Simulation summary

| Formula | Method | Remark | Result |
|---|---|---|---|
| SnSb2Te4/MoSe2 bilayer | HSE06 with r2SCAN's spin-orbit shift | - | theoretical bandgap of MoSe2 1.79 eV; theoretical bandgap of SnSb2Te4 0.585 eV |
| Nb(110)/baddeleyite-structured HfO2(−111) interface | r2SCAN+rVV10 | this method failed a lab check: a work of adhesion's change between two substrates | interfacial work of separation 1.92 J m-2; adhesion work (no more than twice the surface energy of the metal) 1.92 J m-2; equilibrium wetting angle θeq 103 deg |